Simulation summary

CuAu2Te4 (C2/m) was studied in PBEsol, where its mean atomic volume equals 24 A^3/atom.